- arsenic–technetium neutral-atom pair in isolation, state: lowest found, energy reference: free atoms: scalar-relativistic MP2 (remark: not checked against measurements; less sure, as one determinant describes the pair poorly) interaction potential at an internuclear distance of 1.2 Å 64.08 eV
- copper–germanium neutral-atom pair in isolation, state: lowest found, energy reference: free atoms: scalar-relativistic LDA (remark: not checked against measurements) interaction potential at an internuclear distance of 0.25 Å 9524.3 eV, interaction potential at an internuclear distance of 0.3 Å 6242.8 eV, interaction potential at an internuclear distance of 0.35 Å 4184.6 eV, interaction potential at an internuclear distance of 0.4 Å 2826.0 eV, interaction potential at an internuclear distance of 0.45 Å 1978.6 eV, interaction potential at an internuclear distance of 0.5 Å 1434.8 eV